DFT results

HSE06 hybrid DFT gives trigonal Ba₆PtTi₅O₁₈ (space group P3m1) a computed electronic band gap of 3.5 eV.